Sn₃TeSe₅, sheet by revPBE (remark: doubtful) -> electron affinity 5.23 eV